DFT results

amorphous Al2O3 on amorphous In3GaZn2O8, O atom (bonded to 1 Al at 1.74 Å, 1 Zn at 2.04 Å and 1 In at 2.12 Å; 2.7 Å from the defect's centre; 0.7 Å into the amorphous In3GaZn2O8 from the interface) at an O vacancy (charge +2; 2.8 Å into the amorphous In3GaZn2O8 from the interface) in a stack by r²SCAN ΔSCF on HSE06 geometries (remark: atoms' shifts narrowly missed their lab check; one small model of the interface; includes a wider rearrangement of the stack; atoms move off their sites) -> O 1s XPS peak shift toward higher binding energy from the average position inside the amorphous In3GaZn2O8 before the defect is introduced 0.23 eV
otherwise H-saturated Ge(110), reaction H2Se(g) → SeH* + H* (dissociative adsorption) at two bonded surface atoms (bare Ge and bare Ge), 1.36 nm² supercell by rev-vdW-DF2//r²SCAN+rVV10 (remark: not checked against measurements) -> reactant adsorption energy (negative if bound) -0.62 eV, reaction energy with the separated reactants as the zero of energy, to the product -1.63 eV
the gas-phase ligand exchange Ru(Me-amd)2(CO)2 + BH3 → RuH(Me-amd)(CO)2 + BH2N(C(CH3)(NCH3))(CH3), Me-amd: N,N'-dimethylacetamidinate by transition-state theory with Eckart tunneling on r²SCAN-D4//ωB97X-D3(BJ) (remark: not checked against measurements; in ωB97M-V at 300 °C it's limited by collisions, so only an upper bound; overstated, as the saddle lies below the reactants; the pair may be trapped as a complex) -> decadic logarithm of the reaction rate constant in cm³ per molecule per second at 100 °C in the high-pressure limit -9.2, decadic logarithm of the reaction rate constant in cm³ per molecule per second at 200 °C in the high-pressure limit -9.2, decadic logarithm of the reaction rate constant in cm³ per molecule per second at 300 °C in the high-pressure limit -9.4, decadic logarithm of the reaction rate constant in cm³ per molecule per second at 400 °C in the high-pressure limit -9.9
the gas-phase dissociative electron attachment e⁻ + RhH(PF3) → Rh(PF3)⁻ + H by PBE0-D3(BJ)//ωB97X-D3(BJ) (remark: not checked against measurements) -> E_th (thermochemical, 0 K) 1.38 eV
thermal ALD of CuAl2 on Al-terminated θ-CuAl2(001) from [Cu(Me-amd)]2, then Al(N(CH3)2)3, then H2, doses: 10 Pa for 2 s then 100 Pa for 10 s then 100 Pa for 10 s, with 5 s purges, Me-amd: N,N'-dimethylacetamidinate by a mean-field microkinetic model on r²SCAN+rVV10//rev-vdW-DF2 (worse than guessing on published processes) (remark: this model missed its lab check; growth from the precursor alone may be false; the precursor already loosens a ligand as it lands; the model has no sink for the precursor's carbon, so any that stays limits growth; saturation is unsure, as dense layers rebuild the surface; unlimited, CVD-like growth from an endless supply of gas, off the film's composition, with solid C favoured) -> net number of Al atoms deposited per unit area per cycle at 400 °C 0.00 atoms/nm², net number of Cu atoms deposited per unit area per cycle at 400 °C 1100 atoms/nm²
silyl-transfer reaction WF6 + Si2Cl6 → W(SiCl3)F5 + SiCl3F in the gas phase by ωB97X-D3(BJ) -> ΔS‡ (298 K, 1 bar, singlet path, vs. separated reactants) -181.5 J/(mol K), zero-point energy correction to the activation enthalpy from separated reactants (singlet pathway) 3.3 kJ/mol
bare Ru(0001), reaction CoCp(CO)2 → C7H4CoO2* + H* (by C-H scission; CoCp(CO)2 = dicarbonyl(cyclopentadienyl)cobalt) at a full inhibitor layer of acetylacetone (enol) (bound by Hacac → C5H7O2* + ½ H2; 2.5 per nm²), 1.57 nm² cell, gas at 10 Pa by transition-state theory on r²SCAN+rVV10 (remark: not checked against measurements; assumes that the H is carried off; the inhibitors move aside, over an unknown barrier; with estimated vibrations) -> log10 of the net rate per site in s⁻¹ at 150 °C, ignoring competing reactions -3.1, log10 of the net rate per site in s⁻¹ at 250 °C, ignoring competing reactions -2.8, log10 of the net rate per site in s⁻¹ at 350 °C, ignoring competing reactions -2.6
gaseous RhI2⁺, triplet, rearranged, cation of: rhodium diiodide by ωB97X-D3(BJ) -> minimum internuclear distance r_min(Rh–I) 2.653 Å, angle between two Rh–I bonds 61 °
oxygen interstitial close to the amorphous HfO2/amorphous In3GaZn2O8 interface, 0.4 Å into the amorphous In3GaZn2O8 from interface 1, bonded to 1 Hf + 1 O + 2 Zn at charge 0, bonded to 2 In + 2 Zn at charge -2, Fermi level at the VBM of amorphous In3GaZn2O8, against O2 molecules by r²SCAN (remark: one site in one model; not checked against measurements) -> formation energy of the defect with charge q = 0 0.80 eV
low-density amorphous InGaZnO4 (5.53 g/cm³), Zn atom (neighbours O at 1.85, 1.90 and 1.93 Å; nearest metal Ga at 3.01 Å; 2.41 Å from the defect) at an O vacancy holding one H (charge 0; as H on metal; the missing O was bonded to 2 In and 1 Zn; nearest metals In at 1.9 Å, In at 2.3 Å, Zn at 2.4 Å, In at 3.2 Å and Zn at 3.3 Å) by HSE06 on r²SCAN geometries (remark: a learned potential made the glass; this form is never the stable one in HSE06) -> spin-up minus spin-down s-electron count in the atomic PAW sphere 0.001 electrons, p component of the local spin magnetization in the PAW sphere 0.004 electrons, atomic d spin population ρ_d within the PAW radius 0.003 electrons
electron-induced dipolar dissociation of gaseous RuFCl2 into Cl⁻ and RuFCl⁺ by CCSD(T)//ωB97X-D3(BJ) (remark: not checked against measurements) -> E_th (thermochemical, 0 K) 8.96 eV
SiH4* → SiH3* + H* on F-precovered, Si-terminated tetragonal MoSi2(112) (14.5 F/nm²), supercell area of 1.24 nm² by optB88-vdW//rev-vdW-DF2 (remark: the same calculation in rev-vdW-DF2 missed its lab check on clean surfaces' barriers; the surface itself rearranges; the layer rearranges into a higher form than its reference, and a lower one may exist; an adsorbed state may be short-lived; the layer has a lower arrangement that the search missed; the barrier may be too high, as the path starts above the reactants' lowest state; the saddle has no imaginary mode on a rigid slab; may include a further rebuilding of the surface) -> reverse activation barrier from the separately adsorbed products 1.19 eV
2H-WS2 (P63/mmc) with Br on 2.08% of the S sites (7.7×10²⁰ cm⁻³), bulk layered crystal, periodic array of neutral dopants, at the undoped r2SCAN+rVV10 lattice, no spin-orbit coupling by LAK on r²SCAN+rVV10 geometries (remark: not checked against measurements; its carriers are neither clearly free nor bound) -> net magnetisation per impurity atom 0.69 μB, site-projected magnetic moment of Br 0.03 μB, magnetic moment μ_NN on the neighbors of Br 0.50 μB
β-Si3N4(0001) with 6.0 OH and 6.0 NH per nm², carrying the product of Ru(dmbd)(CO)3 → Ru(dmbd)(CO)2* + CO, H2 adsorbed, 1.50 nm² cell by rev-vdW-DF2//r²SCAN+rVV10 (remark: not checked against measurements; the slab has a lower form) -> molecular adsorption energy, E(surface + molecule) − E(surface) − E(molecule) -0.08 eV
a single W adatom on W(110) with Mg in a quarter of its top layer by transition-state theory on RPBE with r²SCAN+rVV10's prefactor (remark: not checked against measurements; the added element's arrangement is assumed; the prefactor is assumed, and may be tenfold off) -> exchange rate per path with a surface atom at 25 °C 2.7e-28 s⁻¹, exchange rate per path with a surface atom at 100 °C 3.5e-20 s⁻¹, exchange rate per path with a surface atom at 250 °C 6.1e-11 s⁻¹, exchange rate per path with a surface atom at 400 °C 8.2e-06 s⁻¹
amorphous SiO2 with 4.1 OH/nm², reaction O-H* + HfI4 → O-HfI3* + HI, surface cell area 1.45 nm² by r²SCAN+rVV10 (remark: this method missed its lab check on barriers; one patch of a glass that a learned potential made; the slab has a lower form) -> ΔE‡ relative to the separated reactants -0.81 eV
AlCl(AsH3)⁺ + Cl + 2e⁻ channel in electron ionization of gaseous AlCl2(AsH3) by ωB97M-V//ωB97X-D3(BJ) (remark: not checked against measurements) -> E_th (thermochemical, 0 K) 10.96 eV
one Ca atom on free-standing pristine monolayer 1H-WSe2 by r²SCAN+rVV10 (remark: this method missed its lab check) -> depth of the deepest binding site below the free-atom energy (positive if bound) 0.97 eV, penetration transition-state energy vs. free atom 3.44 eV, energy at the most stable site relative to bulk Ca 1.27 eV, saddle-point energy for Ca permeation through the sheet, relative to bulk Ca 5.67 eV
NiCl2(10-14) carrying one additional NiCl2 formula unit, reaction Ni* + 2 Cl* + 2 NH3(g) → NiCl2(NH3)2(g) at the added Ni atom (originally bonded to 4 Cl), 1.44 nm² supercell by rev-vdW-DF2//r²SCAN+rVV10 (remark: not checked against measurements; another spin state is close in energy; its electronic state is in doubt) -> overall reaction energy per removed atom -1.55 eV
bare (100)-oriented silicon surface with asymmetric dimers in a primitive (2×2) pattern, surface Si atom (bonded to 3 Si, and to Si of the adsorbate; 0.2 Å below the adsorbate-free surface's top heavy atom) beside reacted SiMe3(OH) (split into C3H9Si (on Si) and OH (on Si)), surface coverage 0.85 nm⁻² by HSE06 ΔSCF on r²SCAN+rVV10 geometries (remark: its lab check passed, but had no case like this; other products may be lower) -> BE(Si 2p3/2) relative to E_vac of the surface prior to adsorption (single-line experimental calibration) 104.20 eV, E_B(Si 2p3/2) − E_B(substrate Si 2p3/2) -0.09 eV
gallium antimonide (F-43m), substitutional Ge on the Sb sublattice at an anti-phase boundary on (110), defect charge of -1 by r²SCAN (VASP) -> germanium Bader net charge at the nearest site to the fault plane -0.2 e, closest germanium–gallium contact at the position nearest the plane of the fault 2.466 Å, off-center displacement of Ge at the site closest to the fault plane 0.01 Å, Q_Bader(Ge), far from the fault -0.3 e, distance from Ge to its nearest Ga neighbor in the bulk-like region far from the fault 2.455 Å, distance of the Ge atom from its ideal site in the bulk-like region far from the fault 0.01 Å
Al-terminated CsCl-type RuAl(100) under a thin melt-quenched TiN layer, areal atomic density of layer 44 nm⁻², 2 samples averaged, 142 Å² periodic surface cell by r²SCAN (remark: a learned potential made the layer) -> average interfacial Al-N bond length (added atoms to substrate) 1.98 Å, average interfacial Al-Ti bond length (added atoms to substrate) 2.94 Å, average interfacial Ru-N bond length (added atoms to substrate) 2.09 Å, average interfacial Ru-Ti bond length (added atoms to substrate) 3.33 Å
single Cu adatom at a B-type step on Cu(111) with 50% Ag in the edge row, at every other site by transition-state theory on RPBE with r²SCAN+rVV10's prefactor (remark: the same calculation in r2SCAN+rVV10 missed its lab check on barriers; the adatom is metastable, as it's lower once it enters or rearranges the surface; the added element's arrangement is assumed; the prefactor is assumed, and may be tenfold off) -> Γ_ex per path for step descent at 25 °C 1.6e+10 s⁻¹, Γ_ex per path for step descent at 100 °C 4.3e+10 s⁻¹
P substituting for Ru at the Σ5 (310)[001] symmetric tilt grain boundary in RuAl with the CsCl structure, 0.84 nm² per solute atom by r²SCAN (remark: not checked against measurements) -> free-surface minus interface segregation energy per solute atom (Rice-Wang, negative = embrittling), with the most stable site on either fracture surface -1.74 eV, work of separation with solute minus that without, per area (solute at the most stable site of either fracture surface) -0.33 J/m2, fracture-surface segregation energy, lowest over the sites of both surfaces, relative to substitutional solute in bulk RuAl (negative = attractive) -4.14 eV
wurtzite beryllium oxide (P63mc), Mo substituting for Be (MoBe) by r²SCAN with HSE06 band edges (remark: less sure for a partly filled d or f shell; an unsure finite-size correction; the host's gap may be too narrow) -> charge-state transition level (+3/+2) referenced to the VBM 1.48 eV, charge-state transition level (+3/+2) under the CBM 8.09 eV, charge-state transition level (+2/+1) referenced to the VBM 4.17 eV, charge-state transition level (+2/+1) under the CBM 5.39 eV
zinc-blende SiGe, C–H defect pair (C_Si–H_i), an ordered alloy, charge 0, spin 1/2, about C3v symmetry, nucleus: Si with 4 Ge at 2.39 to 2.40 Å, 5.81 Å from the atom with the most spin, mean of 3 alike by r²SCAN on HSE06 geometries (remark: the isotropic part lacks core polarization) -> A_iso(²⁹Si) -29.5 MHz, ²⁹Si anisotropic hyperfine parameter b (with A∥ = a + 2b) -2.90 MHz
F⁻-assisted hydrolysis of the Si–O bond in SiF3-OSiH3 (SiO2 cluster model) in aqueous solution, 3 additional explicit water molecules, 1 M etchant, associative mechanism by DLPNO-CCSD(T)/CBS//B3LYP-D4 plus ωB97M-V/SMD solvation (remark: this method missed its lab check; the change with temperature is unreliable) -> common logarithm of the transition-state theory (TST) rate per bond per second in 1 molar etchant at 80 °C 3.1
an O vacancy in amorphous In-Ga oxide (In:Ga = 3:1), 180-atom sample no. 4 by DD-PBE0 + transition-state theory with r²SCAN prefactors (remark: a learned potential made the glass; not checked against measurements; the highest saddle's energy is only estimated; corrected for the glass's own relaxation; a lower path may be missing) -> log₁₀(D / cm² s⁻¹) in charge state +2 at 100 °C -16.9, log₁₀(D / cm² s⁻¹) in charge state +2 at 200 °C -13.8, log₁₀(D / cm² s⁻¹) in charge state +2 at 300 °C -11.7, log₁₀(D / cm² s⁻¹) in charge state +2 at 400 °C -10.3
rock salt Al0.75Sc0.25N with Mg on 2.08% of the cation sites and O on 2.08% of the anion sites, stress-free, one quasi-random Al35Sc12MgN47O cell by LDA (remark: not checked against measurements) -> unit-cell dimension a 4.141 Å
near-interface Si dangling-bond defect backed by one Si and two O in SiO2 on Si(110), 1.4 Å into the amorphous SiO2 from interface 1, total charge 0, reaction: Si• + H2O → Si-OH + H by HISS (remark: one path at one site in one model; the released atom ends up bonded, not free; an end point may not be fully relaxed; not checked against measurements) -> E_FS − E(DB⁰) − E(H2O, gas) -0.68 eV
the gas-phase ligand exchange RhCl3 + BH3 → RhHCl2 + BH2Cl by PW6B95-D3(BJ)//ωB97X-D3(BJ) (remark: not checked against measurements; a ground state's spin is unsure; part of the path wasn't followed, so the barrier may be higher) -> transition-state enthalpy at 298 K (relative to the separated reactants, triplet path) -74.5 kJ/mol
a-InGaZnO (In:Ga:Zn = 1:3:2), O atom (neighbours Ga at 1.82 Å (which has 4 O), Ga at 1.91 Å (6 O), Zn at 2.00 Å (5 O)), defect-free, melt-quenched sample 1 by LAK ΔSCF on r²SCAN geometries (remark: not checked against measurements; a learned potential made the glass) -> ΔBE(O 1s) relative to the O mean in the defect-free film -0.18 eV